Calculated properties

Formula & Space group & System & Theory & Remark & Result \\
\hline
trigonal GeSiCSn & P3m1 & (0001) biaxial strain ε$_∥$ = -3%, ordered-cell indexing & DFT-PBEsol & - & average DOS within approximately ±0.4 eV of the Fermi level 0.128 states/eV per atom \\
tetragonal GaNi$_6$Si & P4/mmm & Pt on the Ni site (next to 8 Ni and 4 Si), dopant: Pt, 16.7% & DFT-PBEsol & doubtful & average DOS within approximately ±0.4 eV of the Fermi level 0.707 states/eV per atom \\
orthorhombic NiFe$_2$MnB$_2$ & Fmm2 & Li on the Ni site, 1 out of 6 & DFT-r2SCAN & - & average DOS within approximately ±0.4 eV of the Fermi level 0.464 states/eV per atom; spin polarization P close to the Fermi level -22.27 %; cell spin magnetic moment 46.13 μ_B; largest on-site spin moment 2.911 μ_B \\
hexagonal Ag$_2$Na & P6/mmm & - & DFT-r2SCAN & - & average DOS within approximately ±0.4 eV of the Fermi level 0.261 states/eV per atom \\
cubic Bi$_2$K & Fd$\bar{3}$m & - & DFT-PBE & doubtful: the k-mesh, or the interpolation on it, may be too coarse & average DOS within approximately ±0.4 eV of the Fermi level 0.302 states/eV per atom \\
rhombohedral ZnGeAs$_2$ & R3m & neutral interstitial Li atom, 28-atom simulation cell & DFT-PBEsol & - & average DOS within approximately ±0.4 eV of the Fermi level 0.172 states/eV per atom \\
hexagonal ZrBe$_5$ & P6/mmm & neutral Be-site vacancy (8-fold site), 54-atom simulation cell & DFT-r2SCAN & - & average DOS within approximately ±0.4 eV of the Fermi level 0.266 states/eV per atom \\
monoclinic W$_4$Ta$_2$CN$_5$ & Cm & O on the N site (site 2 of 5), dopant: O, 20% & SCAN & - & average DOS within approximately ±0.4 eV of the Fermi level 0.305 states/eV per atom \\
monoclinic Ni$_2$Co$_3$Si$_{10}$ & C2/m & - & DFT-r2SCAN & - & average DOS within approximately ±0.4 eV of the Fermi level 0.193 states/eV per atom \\
monoclinic Ni$_4$Co$_2$PtIrSi$_8$ & Cm & - & PW91 & - & average DOS within approximately ±0.4 eV of the Fermi level 0.330 states/eV per atom; E$_{mix}$ (ref. IrCoNi$_2$Si$_4$ and PtCoNi$_2$Si$_4$, both Pm) -0.916 meV per atom \\
Ti3MoSi2C6 & C2 & - & DFT-PBEsol & doubtful: the average over energy may be far from the value at the Fermi level itself, and can even change the other way & average DOS within approximately ±0.4 eV of the Fermi level 0.447 states/eV per atom \\
monoclinic Pd$_2$Co$_5$ & C2/m & - & r2SCAN+rVV10 & - & average DOS within approximately ±0.4 eV of the Fermi level 0.941 states/eV per atom; spin polarization P close to the Fermi level -68.02 %; largest on-site spin moment 2.063 μ_B \\
hexagonal WTaS$_4$ & P$\bar{6}$m2 & As on the S site (next to 3 Ta), 1 out of 16 & vdW-DF & - & average DOS within approximately ±0.4 eV of the Fermi level 0.366 states/eV per atom \\
cubic GaNi$_2$Mg & Fm$\bar{3}$m & In on the Mg site, 1 out of 8 & DFT-PBEsol & - & average DOS within approximately ±0.4 eV of the Fermi level 0.570 states/eV per atom \\
monoclinic ordered PtSSe$_{0.5}$Te$_{0.5}$ & Pm & Bi on the Te site, 1 out of 8 & DFT-PBE & doubtful: the average over energy may be far from the value at the Fermi level itself, and can even change the other way & average DOS within approximately ±0.4 eV of the Fermi level 0.231 states/eV per atom \\
NbWS4 & P-6m2 & N substituting for S (next to 3 W), 1 in 16 & GFN1-xTB (tight binding) & - & average DOS within approximately ±0.4 eV of the Fermi level 0.572 states/eV per atom \\